DFT results

Sn3SiGe4 (P-43m), Al substituting for Sn, 1 in 12 by r2SCAN → substitution energy -0.02 eV
CsCl-type RuSi, aluminum-for-silicon substitution (Al_Si), 1 out of 16 by PET-OMat-S (machine-learned potential) → substitution energy -0.65 eV
β-quartz BeF₂, gallium-for-beryllium substitution (Ga_Be), 1 out of 9 by PBEsol → substitution energy 4.65 eV
orthorhombic WIrO₄ (Cmmm), indium-for-tungsten substitution (In_W), 1 out of 4 by PET-OMAD-S (machine-learned potential) → substitution energy 0.95 eV
hexagonal TaC (P6₃mc), phosphorus-for-carbon substitution (P_C) (site 1 of 2), 1 out of 16 by PBEsol (remark: doubtful: it includes the strain energy of another functional's geometry) → substitution energy 0.99 eV
InGaPAs (P-4m2), Cd substituting for Ga, under +1.5% of biaxial strain in the (001) plane (on the ordered crystal's own axes), 1 in 8 by PBEsol (remark: doubtful) → substitution energy 1.03 eV
monoclinic In₆Ga₂PAs₇ (Pm), magnesium-for-gallium substitution (Mg_Ga) (next to 3 As and 1 P), 1 out of 4 by LDA (remark: doubtful: it includes the strain energy of another functional's geometry) → substitution energy 0.17 eV
trigonal CoNi₂Si₆ (P3̄m1), platinum-for-nickel substitution (Pt_Ni), 1 out of 8 by PET-OMat-S (machine-learned potential) → substitution energy -0.05 eV
trigonal W₂SSe₃ (P3m1), chlorine-for-selenium substitution (Cl_Se) (site 2 of 3), 1 out of 12 by PET-OMat-S (machine-learned potential) (remark: doubtful: it includes the strain energy of another functional's geometry) → substitution energy 0.50 eV
BiSbSe2Te (R3m), I substituting for Te, 1 in 7 by PET-OMat-S+D3(BJ) (machine-learned potential) → substitution energy -0.32 eV
cubic Li₂MgSi (P4̄3m), phosphorus-for-silicon substitution (P_Si), 1 out of 8 by PET-OMat-S (machine-learned potential) → substitution energy -0.74 eV
trigonal SnSSe (P3m1), aluminum-for-tin substitution (Al_Sn) (next to 6 S), 1 out of 8 by LDA → substitution energy -0.99 eV
trigonal Hf₂Si₃C₅ (P3m1), zirconium-for-hafnium substitution (Zr_Hf) (site 1 of 2), 1 out of 8 by MACE-MPA-0 (machine-learned potential) → substitution energy 0.37 eV
tetragonal Ti₂ZrCN₂ (I4/mmm), iron-for-titanium substitution (Fe_Ti), 1 out of 10 by SevenNet-0 (machine-learned potential) → substitution energy 3.61 eV
hexagonal MgCo₂ (P6₃/mmc), nickel-for-cobalt substitution (Ni_Co) (site 2 of 2), 1 out of 24 by PBEsol → substitution energy -0.25 eV
NbWTe4 (Cm), I substituting for Te (site 2 of 4), 1 in 24 by PBE+D3(BJ) → substitution energy -0.38 eV